Simulation summary

We ran r²SCAN+rVV10 on P_Mo defect in a free-standing 2H-MoS2 monolayer (remark: a lower bound, as the guest's own compounds aren't counted; not checked against measurements) and found that its charge-neutral formation energy, Mo-rich limit, P from black phosphorus is 5.34 eV and its charge-neutral formation energy, S-rich limit, P from black phosphorus is 2.57 eV.

When substitutional In on the Se site in freestanding 1T-PtSe2 monolayer is calculated with r²SCAN+rVV10 (remark: depends on the cell's size; not checked against measurements), the formation energy of the neutral defect relative to solid In and solid Se is 1.62 eV.

We ran HSE on NO on P's site in free-standing monolayer phosphorene (remark: not checked against measurements) and found that its formation energy when neutral (from N2 gas, O2 gas and black P) is -1.57 eV and its E_f^neutral (μ_P from the monolayer, other species from the elements) is -1.56 eV.

We ran HSE on substitutional Nb on the Sn site in freestanding 1T-SnS2 monolayer (remark: a lower bound, as the guest's own compounds aren't counted; not checked against measurements) and found that its defect formation energy in the neutral charge state, Sn-rich limit, bulk bcc Nb as the Nb reservoir is -1.33 eV and its defect formation energy in the neutral charge state, S-rich limit, bulk bcc Nb as the Nb reservoir is -2.69 eV.

When a pair of carbon atoms replacing neighboring sulfur atoms on opposite faces of a free-standing 2H-phase WS2 monolayer is calculated with HSE (remark: a lower bound, as the guest's own compounds aren't counted; not checked against measurements), the neutral formation energy, W-rich, with C from graphite is 4.65 eV and the neutral formation energy, S-rich, with C from graphite is 7.39 eV.

We ran r²SCAN+rVV10 on an adatom of Al on the Se face on free-standing monolayer MoSSe (Janus 2H) (remark: depends on the cell's size; not checked against measurements) and found that its E_f(q = 0), μ_Al = μ(fcc Al) is 2.49 eV.

When nickel atom replacing tungsten next to a missing selenium atom in a free-standing 2H-WSe2 monolayer is calculated with r²SCAN+rVV10 (remark: a lower bound, as the guest's own compounds aren't counted; not checked against measurements), the neutral dopant formation energy in W-rich conditions with fcc Ni as the dopant reference is 3.92 eV and the neutral dopant formation energy in Se-rich conditions with fcc Ni as the dopant reference is 3.11 eV.